Calculated properties

r2SCAN+rVV10 with HSE06 band edges predicts that Pna21 MgSiN2(100) on Pmc21 ScAlN2(010) [wurtzite (10-10)] has a valence band lineup (MgSiN$_{2}$ measured from ScAlN$_{2}$) of 0.0493 eV and a conduction band lineup (MgSiN$_{2}$ measured from ScAlN$_{2}$) of 1.43 eV.

r2SCAN+rVV10 with HSE06 band edges gives Fm-3m MgS(100) on P42/nmc HfO2(001) a valence band lineup (MgS measured from HfO$_{2}$) of 2.21 eV and a conduction band lineup (MgS measured from HfO$_{2}$) of -0.260 eV.